Interstitial Ar in CuAl2 [I4/mcm] (most stable site, Ar next to 8 Al and 4 Cu, host Al displaced off the lattice sites) was studied in r2SCAN, where its vibrational energy ħω of Ar in the fixed host (lowest of three modes) equals 12 meV, its vibrational energy ħω of Ar in the fixed host (middle of three modes) equals 27 meV and its vibrational energy ħω of Ar in the fixed host (highest of three modes) equals 27 meV.

Within r2SCAN, interstitial Ar in Cu [Fm-3m] (most stable site, Ar takes a site of Cu and pushes that atom out, Ar next to 13 Cu, host Cu displaced off the lattice sites) is found to have a vibrational energy ħω of Ar in the fixed host (lowest of three modes) of 20 meV, a vibrational energy ħω of Ar in the fixed host (middle of three modes) of 20 meV and a vibrational energy ħω of Ar in the fixed host (highest of three modes) of 23 meV.

Argon diffusing interstitially in Mo [Im-3m] (highest-energy TS for 3D migration, Ar neighbors: 5 Mo) was studied in r2SCAN, where its vibrational energy ħω of Ar in the fixed host (lower of two modes across the path) equals 50 meV and its vibrational energy ħω of Ar in the fixed host (higher of two modes across the path) equals 55 meV.